Simulation summary

Calculations on C10H9IN2O (P-1) with CAM-B3LYP yield a calculated energy gap of 6.79 eV.